cleavage of the Si–O bond of Si(OH)F2-OH by F⁻ in water, 3 further explicit waters, etchant at 1 mol/L, associative path | LC-ωPBE-D3(BJ)/SMD//B3LYP-D4 (remark: this method missed its lab check; the change with temperature is unreliable) | log₁₀(k_TST/s⁻¹) per bond (80 °C, [etchant] = 1 M): 0.2
NH3-promoted Si–N hydrolysis of the silicon nitride model cluster Si(NH2)F2-NHSiH3 in water, 3 further explicit waters, etchant at 1 mol/L, associative path | PBE0-D3(BJ)/SMD//B3LYP-D4 (remark: this method missed its lab check; the change with temperature is unreliable; ωB97M-V's Si-N barriers are far below those from measured etch rates) | log₁₀(k_TST/s⁻¹) per bond (80 °C, [etchant] = 1 M): 5.1
aqueous InF2(H2O)-OIn(OH)2(H2O) + H2O2 reaction (In–O cleaved, etchant O–O bond preserved, In2O3 cluster model), 3 further explicit waters, etchant at 1 mol/L, a path on which the metal first binds the new group | PBE0-D3(BJ)/SMD//B3LYP-D4 (remark: this method missed its lab check; the change with temperature is unreliable; a structure keeps a stray imaginary mode; the metal has fewer neighbors than in many solids, so may react far more easily than its film; the metal may hold too few waters; ωB97M-V's barriers on metals are below measured ones; forms with a further bridge, which can be much lower, were left out) | log₁₀(k_TST/s⁻¹) per bond (80 °C, [etchant] = 1 M): 6.2
aqueous ScF2(H2O)-OSc(OH)2(H2O) + H3PO4 reaction (Sc–O cleavage, Sc2O3 cluster model), 3 further explicit waters, etchant at 1 mol/L, a path on which the metal first binds the new group | ωB97M-V/C-PCM//B3LYP-D4 (remark: this method missed its lab check; the change with temperature is unreliable; the metal has fewer neighbors than in many solids, so may react far more easily than its film; the metal may hold too few waters; ωB97M-V's barriers on metals are below measured ones; forms with a further bridge, which can be much lower, were left out) | log₁₀(k_TST/s⁻¹) per bond (80 °C, [etchant] = 1 M): 5.4 | log₁₀(k_TST/s⁻¹) per bond (160 °C, [etchant] = 1 M): 6.6
cleavage of the Ge–Ge bond in GeH2(GeH3)-GeH3 (Ge cluster model) by HF in aqueous solution, 1 further explicit water, etchant at 1 mol/L, direct path with no adduct | ωB97M-V/C-PCM//B3LYP-D4 (remark: this method missed its lab check; the change with temperature is unreliable; ωB97M-V's barriers for Ge and SiGe are far above those from measured etch rates) | log₁₀(k_TST/s⁻¹) per bond (80 °C, [etchant] = 1 M): -21.7
wet-etch step in which aqueous F⁻ breaks the Si-Ge bond of the SiGe cluster model Si(GeH3)(OH)2-GeH3, 6 further explicit waters, etchant at 1 mol/L, associative path | LC-ωPBE-D3(BJ)/SMD//B3LYP-D4 (remark: this method missed its lab check; the change with temperature is unreliable; ωB97M-V's barriers for Ge and SiGe are far above those from measured etch rates) | log₁₀(k_TST/s⁻¹) per bond (80 °C, [etchant] = 1 M): 4.4
aqueous oxidation of the Si-H bond of Si-H at a corner of a ten-atom cage cut from silicon and capped with H, as on a (111) face (a cluster model of silicon) by ClO⁻, 3 further explicit waters, etchant at 1 mol/L, multistep oxidation | PBE0-D3(BJ)/SMD//B3LYP-D4 (remark: this method missed its lab check; the change with temperature is unreliable; only the oxidant's O transfer was searched, and its Cl transfer may be much faster) | log₁₀(k_TST/s⁻¹) per bond (80 °C, [etchant] = 1 M): 0.0
the aqueous cleavage of the Ge-Si bond of Ge(SiH3)(OH)2-SiH3 (a cluster model of SiGe) by water, no further explicit waters, etchant at 1 mol/L, direct path with no adduct | ωB97M-V/C-PCM//B3LYP-D4 (remark: this method missed its lab check; the change with temperature is unreliable; ωB97M-V's barriers for Ge and SiGe are far above those from measured etch rates) | common logarithm of the transition-state theory (TST) rate per bond per second in pure water at 80 °C: -15.1 | common logarithm of the transition-state theory (TST) rate per bond per second in pure water at 160 °C: -10.7
the aqueous cleavage of the Si-O bond of Si(GeH3)3-OH (a cluster model of SiGe) by H3PO4, 3 further explicit waters, etchant at 1 mol/L, direct path with no adduct | PBE0-D3(BJ)/SMD//B3LYP-D4 (remark: this method missed its lab check; the change with temperature is unreliable) | log₁₀(k_TST/s⁻¹) per bond (80 °C, [etchant] = 1 M): 0.8 | log₁₀(k_TST/s⁻¹) per bond (160 °C, [etchant] = 1 M): 1.1
HF2⁻/NH4⁺ etching of the Ge-H bond of the GeH2(GeH3)-H cluster (model for Ge) in water, 3 further explicit waters, etchant at 1 mol/L, its parts already together, direct path with no adduct | PBE0-D3(BJ)/SMD//B3LYP-D4 (remark: this method missed its lab check; the change with temperature is unreliable; ωB97M-V's barriers for Ge and SiGe are far above those from measured etch rates) | log10 of the Eyring rate constant per bond (s⁻¹) at 80 °C and 1 M preassociated etchant: -6.7
aqueous PAA/HF oxidation of the edge Si(OH)F-Si bond on an H-terminated Si10 cage representing Si(100), 3 further explicit waters, etchant at 1 mol/L, its parts already together, multistep oxidation | PBE0-D3(BJ)/SMD//B3LYP-D4 (remark: this method missed its lab check; the change with temperature is unreliable) | log10 of the Eyring rate constant per bond (s⁻¹) at 80 °C and 1 M preassociated etchant: 3.7
HF2⁻ attack on a Si(GeH3)(OH)2-GeH3 cluster representing SiGe with Si–Ge bond rupture in aqueous medium, 2 further explicit waters, etchant at 1 mol/L, associative path | r2SCAN-D4/SMD//B3LYP-D4 (remark: this method missed its lab check; the change with temperature is unreliable; ωB97M-V's barriers for Ge and SiGe are far above those from measured etch rates) | log₁₀(k_TST/s⁻¹) per bond (80 °C, [etchant] = 1 M): 4.7
rupture of the Si–N bond of Si(NHSiH3)F2-NHSiH3 (a molecular model of silicon nitride) by the HF2⁻ anion together with the NH4⁺ cation in water, 3 further explicit waters, etchant at 1 mol/L, its parts already together, associative path | PBE0-D3(BJ)/SMD//B3LYP-D4 (remark: this method missed its lab check; the change with temperature is unreliable; ωB97M-V's Si-N barriers are far below those from measured etch rates) | log10 of the Eyring rate constant per bond (s⁻¹) at 80 °C and 1 M preassociated etchant: 6.0
the aqueous oxidation of the Si-Ge bond of Si(OH)3-Ge(SiH3)3 (a cluster model of SiGe) by peracetic acid, 3 further explicit waters, etchant at 1 mol/L, multistep oxidation | PBE0-D3(BJ)/SMD//B3LYP-D4 (remark: this method missed its lab check; the change with temperature is unreliable; ωB97M-V's barriers for Ge and SiGe are far above those from measured etch rates) | log₁₀(k_TST/s⁻¹) per bond (80 °C, [etchant] = 1 M): 0.7
Si–O bond cleavage in Si(OH)3-OSiH3 (a cluster model of SiO2) by H3PO4 together with H3O⁺ in aqueous solution, 3 further explicit waters, etchant at 1 mol/L, its parts already together, associative path | r2SCAN-D4/SMD//B3LYP-D4 (remark: this method missed its lab check; the change with temperature is unreliable; a lower path may exist) | log10 of the Eyring rate constant per bond (s⁻¹) at 80 °C and 1 M preassociated etchant: 0.3 | log10 of the Eyring rate constant per bond (s⁻¹) at 160 °C and 1 M preassociated etchant: 0.5
aqueous cleavage of the Si-O bond of Si(OH)3-OGe(OH)3 (a cluster model of SiGe's oxide) by two HF, 3 further explicit waters, etchant at 1 mol/L, its parts already together, associative path | r2SCAN-D4/SMD//B3LYP-D4 (remark: this method missed its lab check; the change with temperature is unreliable; a lower path may exist) | log10 of the Eyring rate constant per bond (s⁻¹) at 80 °C and 1 M preassociated etchant: 4.5
Si–Si bond scission by HF2⁻ in water for the silicon model cluster SiH2(SiH3)–SiH3, 4 further explicit waters, etchant at 1 mol/L, associative path | ωB97M-V/C-PCM//B3LYP-D4 (remark: this method missed its lab check; the change with temperature is unreliable) | log₁₀(k_TST/s⁻¹) per bond (80 °C, [etchant] = 1 M): -4.6
aqueous cleavage of the Ge-O bond of GeH(GeH3)2-OH (a cluster model of germanium) by F⁻, 3 further explicit waters, etchant at 1 mol/L, associative path | r2SCAN-D4/SMD//B3LYP-D4 (remark: this method missed its lab check; the change with temperature is unreliable) | log₁₀(k_TST/s⁻¹) per bond (80 °C, [etchant] = 1 M): -0.1
the aqueous cleavage of the B-O bond of BF2-OSi(OH)3 (a cluster model of borosilicate glass) by HF with H3PO4, 3 further explicit waters, etchant at 1 mol/L, its parts already together, associative path | PBE0-D3(BJ)/SMD//B3LYP-D4 (remark: this method missed its lab check; the change with temperature is unreliable; rough, as its top isn't a saddle) | log10 of the Eyring rate constant per bond (s⁻¹) at 80 °C and 1 M preassociated etchant: 0.4 | log10 of the Eyring rate constant per bond (s⁻¹) at 160 °C and 1 M preassociated etchant: 3.1
the aqueous cleavage of the Si-O bond of SiF3-OSiH3 (a cluster model of SiO2) by water (helped by acetic acid), 3 further explicit waters, etchant at 1 mol/L, associative path | LC-ωPBE-D3(BJ)/SMD//B3LYP-D4 (remark: this method missed its lab check; the change with temperature is unreliable) | log₁₀(k_TST/s⁻¹) per bond (80 °C, [etchant] = 1 M): 7.2
aqueous cleavage of the Si-O bond of Si(OH)3-OAs(OH)2 (a cluster model of arsenic-doped oxide) by OH⁻ with N(CH3)4⁺, 3 further explicit waters, etchant at 1 mol/L, its parts already together, associative path | PBE0-D3(BJ)/SMD//B3LYP-D4 (remark: this method missed its lab check; the change with temperature is unreliable) | log10 of the Eyring rate constant per bond (s⁻¹) at 80 °C and 1 M preassociated etchant: 5.6
the aqueous oxidation of the Ge-Si bond of Ge(SiH3)(OH)2-SiH3 (a cluster model of SiGe) by H2O2, 6 further explicit waters, etchant at 1 mol/L, multistep oxidation | ωB97M-V/SMD//B3LYP-D4 (remark: this method missed its lab check; the change with temperature is unreliable; ωB97M-V's barriers for Ge and SiGe are far above those from measured etch rates) | log₁₀(k_TST/s⁻¹) per bond (80 °C, [etchant] = 1 M): -0.9
H3O⁺-mediated Ge–Si bond hydrolysis in GeH(OH)2–SiH3 (SiGe cluster model) in aqueous solution, 3 further explicit waters, etchant at 1 mol/L, dissociative path | LC-ωPBE-D3(BJ)/SMD//B3LYP-D4 (remark: this method missed its lab check; the change with temperature is unreliable; probably too high, as the hydronium must stay beside the bond; ωB97M-V's barriers for Ge and SiGe are far above those from measured etch rates) | log₁₀(k_TST/s⁻¹) per bond (80 °C, [etchant] = 1 M): -20.8 | log₁₀(k_TST/s⁻¹) per bond (160 °C, [etchant] = 1 M): -16.3
aqueous Si(SiH3)3-H + H2O reaction (Si-H cleavage, Si cluster model), 1 further explicit water, in pure water, direct path with no adduct | ωB97M-V/C-PCM//B3LYP-D4 (remark: this method missed its lab check; the change with temperature is unreliable) | common logarithm of the transition-state theory (TST) rate per bond per second in pure water at 80 °C: -14.8 | common logarithm of the transition-state theory (TST) rate per bond per second in pure water at 160 °C: -11.0